First-principles data

formula & symmetry & case & functional & calculated smallest direct gap [eV] & expt. \\
\hline
Ag$_2$HgGeTe$_4$ & I$\bar{4}$ & - & HSE06 hybrid DFT & 0.574 & - \\
Ga$_2$AlAs$_3$ & I$\bar{4}$m2 & at 1 GPa & HSE06 hybrid DFT & 1.864 & - \\
delta-Ga$_2$O$_3$ & - & - & DD-RSH-CAM & 5.949 & Ga2O3 (β, C2/m): smallest direct gap = 4.9 eV (ARPES) \\
cinnabar-type CdTe & - & - & HSE06 hybrid DFT & 0.948 & CdTe (β, F-43m): band gap = 1.44 eV (300 K) \\